Computed values

* TaIr intermetallic in Pmma, (100) surface, 6.9 Å film: HSE DOS within ~0.2 eV of E_F 0.853 states/eV per atom
* MnCuGa in P63/mmc, (11-20) surface, 8.2 Å film: GGA-PBEsol DOS within ~0.2 eV of E_F 0.656 states/eV per atom, spin polarization ratio near the Fermi energy -42.23 %, maximum atom-resolved spin moment 3.327 Bohr magnetons